Simulation summary

Compound; Space group; Functional; ΔE_mix vs. Pmm2 TaWN2 and Pmm2 TaWC2 [meV atom⁻¹]
Ta2W2C3N; Fmm2, #42; GGA-PBE; -128.9